{"formula": "YB3O6", "sg": "Ibam, #72", "xc": "r2SCAN, of the electrons alone, at long wavelengths", "RI": 1.750, "linear birefringence": 0.042}